## lithium calcium germanate (space group I-42m)
HSE results
ΔE_f: -2.3 eV atom⁻¹

## AgTa4S8 (space group Pm)
r2SCAN+rVV10 results
ΔE_f: -1.1 eV atom⁻¹

## B3 I1 Li1 N3 (space group P3)
rev-vdW-DF2 results
ΔE_f: -1.3 eV atom⁻¹

## Ca1 S2 Sr1 (space group R-3m)
HSE results
ΔE_f: -2.3 eV atom⁻¹

## Ba2 K2 Pt1 (space group R3m)
r2SCAN+rVV10 results
ΔE_f: -0.3 eV atom⁻¹

## Ba2 Ir1 N2 Pt1 (space group P4_2/mnm)
r²SCAN results
ΔE_f: -0.7 eV atom⁻¹

## fcc yttrium(III) hydride
r²SCAN results
ΔE_f: -0.6 eV atom⁻¹
experiment: YH3 (P-3c1): formation enthalpy -64 kcal/mol, or -0.694 eV/atom (298.15 K)

## B2 Cl1 H8 K3 (space group P-3m1)
r2SCAN+rVV10 results
ΔE_f: -0.7 eV atom⁻¹

## Cl2 I1 Na1 (space group R-3m)
r2SCAN+rVV10 results
ΔE_f: -1.2 eV atom⁻¹

## Cs2 Cu1 S4 V1 (space group Fddd)
r2SCAN+rVV10 results
ΔE_f: -1.3 eV atom⁻¹

## Ba2 Se3 Zn1 (space group Cmc2_1)
r2SCAN+rVV10 results
ΔE_f: -1.8 eV atom⁻¹

## Ca2 Cu3 Na1 Sb3 (space group P6_322)
r²SCAN results
ΔE_f: -0.6 eV atom⁻¹